Calculated properties

Cd2Mg2STe3 (Pmm2) by PBEsol => formation enthalpy -0.7 eV per atom
marcasite-type FeSe2 (Pnnm), at 4 GPa by PET-OMAD-S (machine-learned potential) => bulk modulus B 142 GPa [observed: FeSe2 (marcasite type (ferroselite), Pnnm): bulk modulus = 114.1 GPa (single crystal, 298 K, third-order Birch-Murnaghan fit, pressure derivative fixed at 4.6, X-ray diffraction under pressure)]
hcp titanium, +1% biaxial strain in the (10-10) plane by PBEsol => unit-cell edge length c 4.632 Å, theoretical density 4.704 g cm⁻³, average nearest-neighbor distance 2.854 Å, shortest bond length from Ti to its first coordination sphere 2.854 Å, longest Ti–neighbour distance in the first coordination sphere 2.931 Å, ε⊥ (normal to the (10-10) plane) -0.967 % [observed: unstrained Ti (α, hcp, P63/mmc): a = 2.95, c = 4.72 Å (phase stable below 880 C); unstrained Ti (α, hexagonal, P63/mmc): density = 4.5 g/cm³]
LaTi2Ga2 (I4/mmm), on the lattice of LaSc2Ga2 by HSE06 => DOS within ~0.2 eV of EF 0.693 states/eV per atom, DOS spin polarization near EF 7.64 %, largest local spin magnetic moment μ_spin 1.248 μB
GaHfCo₂ (#123), -1.5% biaxial strain in the (001) plane by PBEsol => computed Eg 0.0 eV
Ti₂S₄Br₃Cl (#1) by SevenNet-l3i5+D3(BJ) (machine-learned potential) => Γ-point frequency of the computational cell's topmost phonon branch 572.8 1/cm
Ga₄NP₂As (#8) by MACE-MPA-0 (machine-learned potential) (remark: without LO-TO splitting) => ω_max(Γ) 426 1/cm
Cu₂Ge (#225) by r2SCAN+D3(BJ) => V/N 15 A^3/atom
AlNi₂Pd (#123), at 7.5 GPa by WC => DOS within ~0.2 eV of EF 0.872 states/eV per atom, mean magnitude of the group velocity on the Fermi surface 2.639 10⁵ m/s, DOS spin polarization near EF -39.98 %, largest local spin magnetic moment μ_spin 0.291 μB
SO2Cl2 (Fdd2), at 6 GPa by PET-OMat-S+D3(BJ) (machine-learned potential) => V/N 17 A^3/atom
CsSbBr₆ (#148) by PET-OMat-S (machine-learned potential) => V/N 41 A^3/atom
AlPt₂Lu₂ (#71) by HSE06 => computed Eg 0.0 eV
Co₂LuBGe (#107), on the lattice of LaCo2BGe by PBEsol => phonon-limited in-plane resistivity ρab at 300 K 43.37 μΩ-cm, phonon-limited resistivity along the c axis at 300 K 20.11 μΩ-cm, dimensionless electron–phonon coupling λel-ph 0.385, mean free path of electrons at 300 K 4.522 nm
CaLi₂I₄ (#12) by PBEsol => softest optical mode frequency at q = 0 (negative if unstable) 32.90 1/cm, average ε∞ 3.611, long-wavelength index of refraction (isotropic average) 1.900
Sr2NiCuAs2 (P-6m2) by SevenNet-l3i5 (machine-learned potential) => softest optical mode frequency at q = 0 (negative if unstable) 64.51 1/cm
Ga₂Al₃ScN₆ (#156) by HSE06 => formation enthalpy -1.2 eV per atom